hydroxylated (101) face of α-cristobalite (SiO₂) bearing 4.9 Q³ silanols per nm², etch step (*O)3SnF + HCl(g) → (*O)2SnClF···*OH (HCl adding across the Sn-O back bond; Sn in place of the reacting Si atom), 1.63 nm² cell
functional: rev-vdW-DF2//r2SCAN+rVV10
remark: r2SCAN+rVV10 missed its lab check on barriers
activation energy from the adsorbed state: 0.24 eV
relative TS energy (separated reactants = 0): -0.23 eV
energy barrier for the reverse reaction: 0.74 eV

otherwise H-covered Si(001)-2×1, reaction Ga(CH3)3(g) → Ga(CH3)2* + CH3* (dissociative adsorption) at the two atoms of one dimer (bare Si and bare Si), 2.36 nm² cell
functional: r2SCAN+rVV10
remark: this method missed its lab check on barriers; no saddle was found
E_a from the start of the path: 0.00 eV